DFT results

formula, system, functional, remark, result
amorphous ternary oxide containing indium and zinc in a mole ratio of 1 to 5, "O atom (neighbours Zn at 1.96 Å (which has 4 O), In at 2.13 Å (5 O), In at 2.20 Å (6 O), Zn at 2.23 Å (5 O)), melt-quench model no. 5, without defects, 1 eV smearing, energy calibration from the experimental ZnO peak position", LAK with a full core hole on r2SCAN geometries, not checked against measurements; a learned potential made the glass, "O K-edge σ_abs at peak 1 of 3 0.93 Mb; O K-edge XAS peak cross-section (peak 2 of 3) 0.71 Mb; σ_peak (O K-edge XAS, peak 3 of 3) 0.38 Mb"
amorphous ternary oxide containing gallium and zinc in a mole ratio of 1 to 1, "O atom (of a hydroxyl; neighbours Zn at 1.91 Å (which has 4 O), Zn at 1.99 Å (4 O), Ga at 2.35 Å (5 O); H at 0.993 Å; 0.99 Å from the defect) at interstitial H (charge +1; as a hydroxyl; nearest metals Zn at 2.2 Å, Zn at 2.5 Å, Ga at 2.7 Å, Zn at 2.7 Å and Ga at 2.8 Å), smeared by 1 eV, energy axis anchored to the peak position measured for ZnO", LAK with a full core hole on r2SCAN geometries, not checked against measurements; a learned potential made the glass; includes a lasting rearrangement of the glass, O K-edge σ_abs at peak 1 of 2 0.83 Mb; O K-edge XAS peak cross-section (peak 2 of 2) 1.16 Mb